Computed values

- ZrTiSi2 in Pmn21: PBEsol density of states within about 0.2 eV of the Fermi level 0.296 states/eV per atom, shear modulus (Hill average) 101.8 GPa, Young's modulus (Hill average) 250.0 GPa, Poisson's ratio (Hill average) 0.228, longitudinal speed of sound in a polycrystal 7.530 km/s, transverse speed of sound in a polycrystal 4.469 km/s
- TaW2N3 in R32: r2SCAN+SOC volume 10.4 Å³ per atom